First-principles data

monoclinic BaMgF6 (space group C2/m) by r2SCAN and HSE06 -> frequency of the strongest IR mode 247 cm-1, integrated IR intensity (strongest peak) 377 km/mol, total IR intensity 1540 km/mol, highest infrared-active longitudinal optical mode frequency 590 cm-1
monoclinic Ag2HgSnTe2S2 (space group C2) by HSE06 with spin–orbit coupling -> intrinsic carrier density at room temperature 3.5e+13 cm^-3, intrinsic carrier density at 600 K 3.8e+16 cm^-3, intrinsic carrier density at 900 K 5.9e+17 cm^-3
Na3RuH7 (space group P42/mnm) by r2SCAN meta-GGA -> one-dimensional rms displacement of Na atoms at 0 K 0.076 Å, one-dimensional rms displacement of Ru atoms at 0 K 0.040 Å, one-dimensional rms displacement of H atoms at 0 K 0.151 Å
triclinic Ba3Si2B6O16 (space group P-1) by r2SCAN meta-GGA -> static ε_r 8.2
rhombohedral Hf2ZrN2 (space group R-3m) by r2SCAN meta-GGA -> mean linear thermal expansivity at 100 K 3.1 ppm/K, mean linear thermal expansivity at 200 K 5.3 ppm/K, mean linear thermal expansivity at room temperature 6.3 ppm/K, mean linear thermal expansivity at 400 K 6.8 ppm/K, mean linear thermal expansivity at 500 K 7.1 ppm/K, mean linear thermal expansivity at 700 K 7.4 ppm/K
cubic CsNi2F6 (space group Fd-3m) by r2SCAN+U -> one-dimensional rms displacement of Cs atoms at 0 K 0.052 Å, one-dimensional rms displacement of Ni atoms at 0 K 0.038 Å, one-dimensional rms displacement of F atoms at 0 K 0.067 Å
tetragonal CdZnTe2 (space group P-4m2) by HSE06 hybrid DFT -> clamped-ion dielectric permittivity ε(∞) 7.22, real part of the refractive index 2.69, birefringence 0.011, normal-incidence reflectance below the band gap 0.209, high-frequency polarizability α_∞ 20.1 Å³ per formula unit
brannerite-type ZnV2O6 (space group C2/m) by r2SCAN meta-GGA -> frequency of the strongest IR mode 523 cm-1, integrated IR intensity (strongest peak) 4559 km/mol, total IR intensity 11124 km/mol, highest infrared-active longitudinal optical mode frequency 987 cm-1